Calculated properties

crystal	space group	case	theory	result
Ir7Al3	C2/m, no. 12	lattice fixed to that of Pt7Al3	PBEsol	mean density of states in a window of roughly ±0.2 eV centred on EF 0.715 states/eV per atom
BaSrPt2Al3	Cm, no. 8	-	HSE06	mean density of states in a window of roughly ±0.2 eV centred on EF 0.368 states/eV per atom
PdNi3B2	Fmm2	+2% uniaxial strain along [100], other dimensions held	r2SCAN	mean density of states in a window of roughly ±0.2 eV centred on EF 0.541 states/eV per atom; E_strained − E_unstrained 3.867 meV per atom; applied uniaxial stress (σ > 0 for tension) 6.609 GPa
Fe3Ir4	I4/mmm, no. 139	-	r2SCAN	mean density of states in a window of roughly ±0.2 eV centred on EF 0.868 states/eV per atom; spin polarization near the Fermi level -6.09 %; maximum local spin moment 2.883 μB
Hf5MoIr4	P4/mmm, no. 123	-	PBEsol+SOC	mean density of states in a window of roughly ±0.2 eV centred on EF 0.621 states/eV per atom
Ir3CuAl4	P2/m, no. 10	-	PBEsol	mean density of states in a window of roughly ±0.2 eV centred on EF 0.346 states/eV per atom
CoRu2Sb	Fm-3m, no. 225	-	v2-sregTM	mean density of states in a window of roughly ±0.2 eV centred on EF 0.639 states/eV per atom; average vF 3.096 10⁵ m/s; spin polarization near the Fermi level 69.38 %; maximum local spin moment 1.720 μB
Hf5Al2N3	R-3m, no. 166	uniaxially strained by +0.5% along [11-20]	r2SCAN	mean density of states in a window of roughly ±0.2 eV centred on EF 0.316 states/eV per atom; E_strained − E_unstrained 0.348 meV per atom; applied uniaxial stress (σ > 0 for tension) 1.550 GPa